{"formula": "C3GeSiSn3", "sg": "No. 156", "case": "atomically thin sheet, 1 layer", "xc": "vdW-DF2", "calculated energy gap [eV]": 0.00}
{"formula": "GeHf2N2O3", "sg": "No. 36", "xc": "MACE-MPA-0+D3(BJ) (machine-learned potential)", "average volume per atom [Å^3/atom]": 13.2}
{"formula": "AsS2SeTl3", "sg": "No. 8", "xc": "PET-OMat-S (machine-learned potential)", "average volume per atom [Å^3/atom]": 30.0}
{"formula": "SnTe4Ti", "sg": "No. 156", "case": "substitutional Al impurity at the Sn site, 1 in 4", "xc": "PBE+D3(BJ)", "unit-cell edge length a [Å]": 3.883, "lattice constant c [Å]": 12.85, "⟨d⟩ from the doped site to its 6 NNs [Å]": 2.766, "per-atom volume change ΔV/V0 [%]": -1.733}
{"formula": "AlCr4CuS8", "sg": "No. 119", "xc": "PBE", "unit-cell edge length a [Å]": 7.046, "lattice constant c [Å]": 9.959}
{"formula": "N4PbSi2", "sg": "No. 122", "case": "substitutional Sb impurity at the Pb site, 1 in 4", "xc": "LDA", "remark": "doubtful", "total spin moment per cell [μB]": 0.189, "maximum atom-resolved spin moment [μB]": 0.038}
{"formula": "IrRh2Sn", "sg": "No. 139", "case": "(100) slab, 4.0 Å film", "xc": "PBEsol", "calculated energy gap [eV]": 0.00}
{"formula": "Sr2SeS", "sg": "P4/mmm", "case": "P substituting for Se, 1 in 8", "xc": "PET-OMat-S (machine-learned potential)", "substitutional energy [eV]": 2.58}